[LDA] Al12P9Sb2As in No. 8, neutral phosphorus-on-aluminum antisite defect (site 8 of 8), 24-atom cell, from the pure elements: formation energy = 2.92 eV
[MACE-MPA-0 (machine-learned potential)] HfZrTi2O8 in No. 25, neutral oxygen self-interstitial, 48-atom cell, from the pure elements: formation energy = 0.61 eV
[LDA] InS in R3m, neutral S vacancy (site 1 of 2), 28-atom cell, S-rich (remark: doubtful: it includes the strain energy of another functional's geometry): formation energy = 2.61 eV
[PET-OMat-S (machine-learned potential)] SnGe2Si3N8 in Pm, neutral N vacancy (site 1 of 8), 28-atom cell, from the pure elements: formation energy = 3.10 eV
[rev-vdW-DF2] ordered W0.5Mo0.5O3 in No. 6, neutral tungsten-on-molybdenum antisite defect, 32-atom cell, from the pure elements: formation energy = -0.50 eV
[vdW-DF] calcite-type InBO3, neutral boron vacancy, 40-atom cell, from the pure elements (remark: doubtful: it includes the strain energy of another functional's geometry): formation energy = 10.02 eV
[PET-MAD-S 1.6 (machine-learned potential)] ordered Ta0.75Nb0.25C in No. 47, neutral niobium-on-tantalum antisite defect (site 1 of 2), 32-atom cell, from the pure elements: formation energy = 0.03 eV
[r2SCAN+D3(BJ)] WTaS3Se in No. 156, neutral sulfur-on-tantalum antisite defect (next to 6 S), 36-atom cell, from the pure elements: formation energy = 5.88 eV